Calculated properties

crystal  symmetry  theory  average bond length from As to its 2 closest atoms [Å]  average bond length from Sb to its 2 closest atoms [Å]
SbAs<sub>3</sub>Ta<sub>4</sub>O<sub>16</sub>  P2  PBE  1.838  2.065